First-principles data

PBEsol predicts that B3CMn8 (space group P422) (remark: doubtful: the cell and its end members may not have kept one structure) has an energy relative to the composition-weighted average of Mn2B and Mn2C in their I4/mcm forms of 4.828 meV/atom.